Compound, Space group, Theory, Remark, Calculated least direct gap [eV]
ErCl3, C2/m, HSE, 4f levels left out, 6.10
Ti3Se3SBr4, "Pm, no. 6", r²SCAN+rVV10, -, 0.34